First-principles data

rhombohedral FrRb2Ag3P2 in R-3m / r2SCAN+rVV10 / enthalpy of formation -0.40 eV atom⁻¹
orthorhombic MnPd3Pt in Cmcm / r²SCAN / enthalpy of formation -0.25 eV atom⁻¹
Na2TlAcBr6 in R3 / r2SCAN+rVV10 / enthalpy of formation -1.79 eV atom⁻¹
monoclinic La2CuPN in P2_1/m / r²SCAN / enthalpy of formation -1.24 eV atom⁻¹
MgMnTi(PO4)3 in Cc / r2SCAN+U / enthalpy of formation -2.68 eV atom⁻¹
Hf2Zr3Sb3 in P63/mcm / r²SCAN / enthalpy of formation -0.67 eV atom⁻¹
monoclinic Sr2Cu2Au in C2/m / r²SCAN / enthalpy of formation -0.31 eV atom⁻¹
orthorhombic Ba2InSbTe5 in Cmc2_1 / r2SCAN+rVV10 / enthalpy of formation -1.13 eV atom⁻¹
tetragonal HfZr2Rh in P4/mmm / r²SCAN / enthalpy of formation -0.42 eV atom⁻¹
tetragonal La2CuZn4Si3 in P-4m2 / r²SCAN / enthalpy of formation -0.48 eV atom⁻¹
Rb2PrHoO4 in P2/m / r²SCAN / enthalpy of formation -2.85 eV atom⁻¹
orthorhombic Gd2GeB2O8 in Pbcn / r²SCAN / enthalpy of formation -2.97 eV atom⁻¹
C6H14ClEuN10O7 in P-1 / r2SCAN+rVV10 / enthalpy of formation -0.62 eV atom⁻¹
rhombohedral CeBr2 in R3m / r2SCAN+rVV10 / enthalpy of formation -1.97 eV atom⁻¹
triclinic C9H9N3O2S2 in P-1 / r2SCAN+rVV10 / enthalpy of formation -0.12 eV atom⁻¹
monoclinic Ba5SnS6 in C2/m / r2SCAN+rVV10 / enthalpy of formation -2.09 eV atom⁻¹